First-principles data

- rock-salt MnS: DFT (r2SCAN) (remark: not the ground state) average DOS within approximately ±0.2 eV of the Fermi level 0.109 states/eV per atom, spin polarization around the Fermi energy 26.84 %, isotropic shear modulus μ (Hill approximation) 44.42 GPa, Hill Young's modulus EH 111.9 GPa, C11 133.6 GPa, C12 49.72 GPa [measured: C11 = 143 GPa (NaCl structure), C12 = 74 GPa (NaCl structure)]